With r²SCAN, we obtain for a (11-21)-oriented surface of AlBeLa3S7 [P63] a surface formation energy of 0.60 J m-2.